DFT results

Al3NbZr4 [P4/mmm, #123] was studied in r2SCAN, where its permittivity at 633 nm (ε1) equals 2.7 and its permittivity at 633 nm (ε2) equals 29.
C2GaSnTi4 [P-6m2, #187] was studied in r2SCAN, where its permittivity at 633 nm (ε1) equals 3.3 and its permittivity at 633 nm (ε2) equals 20.
Within r2SCAN, Ag7Au3Sn [P3m1, #156] is found to have a permittivity at 633 nm (ε1) of -17 and a permittivity at 633 nm (ε2) of 9.1.
Pd12PtZn3 [P4/mmm, #123] was studied in r2SCAN, where its permittivity at 633 nm (ε1) equals -14 and its permittivity at 633 nm (ε2) equals 17.